IrPtP [F-43m]; GGA-PBEsol; net magnetic moment μ 0.0 μ_B/atom
Cs2 F1 H4 Hg1 K1 [I4/mcm]; the Bethe-Salpeter equation (on r2SCAN's bands); Eb^BSE (lowest singlet exciton) 0.652 eV; energy of the first bright exciton relative to the lowest singlet exciton 0.000 meV; total oscillator strength f_tot of the first bright exciton 1.03 per nm³; lowest bright exciton oscillator strength for optimally polarised light 3.1 per nm³; singlet–triplet energy gap ΔEST 618.5 meV
K2CrO4 [Pnma]; r2SCAN+rVV10; minimum optical vibrational frequency 37 cm-1; ω_max(Γ) with LO–TO splitting 992 cm-1; in-phase vibration frequency of K and its periodic replicas 138 cm-1
Ca1 H1 I1 Se1 [C2/m]; r2SCAN+rVV10; bulk modulus B 18 GPa
cesium zirconium tin telluride Cs2ZrSnTe4 [Ama2]; r2SCAN+rVV10; net magnetic moment μ 0.0 μ_B/atom
Cl1 Nb1 Se1 [P-3m1]; r2SCAN+rVV10; average volume per atom 21 Å3/atom
RbNa2 intermetallic [Imma]; r2SCAN meta-GGA; net magnetic moment μ 0.0 μ_B/atom
Cu1 Hg1 I1 S1 [Pmc21]; r2SCAN+D4; net magnetic moment μ 0.0 μ_B/atom
In1 O6 Sb1 Ti1 [P42nm], temperature: 300, bands: hse06, carriers: holes, doping: 19; AMSET (r2SCAN's bands fitted to HSE06's, with spin-orbit coupling); AMSET-calculated hole mobility μh at 300 K 21 cm²/(V s); hole mobility μh at 300 K along the second-highest-mobility axis (AMSET) 23 cm²/(V s); POP share of the total hole scattering rate at 300 K (pure crystal) 99 %; inverse hole lifetime due to polar phonons in the impurity-free crystal at 300 K 47.7 per ps; hole drift mobility μ computed using AMSET at a carrier density of 10¹⁹ cm⁻³ and 300 K 21 cm²/(V s); AMSET electrical conductivity at 300 K for a hole concentration of 10¹⁹ cm⁻³ 34 S/cm
Ge2 S5 Sr1 [Fd-3m]; r2SCAN+rVV10; average volume per atom 25 Å3/atom
NiSi3P4 [P-43m]; r2SCAN meta-GGA (remark: without LO-TO splitting); highest optical phonon frequency at Γ 505 cm-1
Ca2Mg12Sn7 intermetallic [P-6]; r2SCAN meta-GGA; calculated band gap 0.0 eV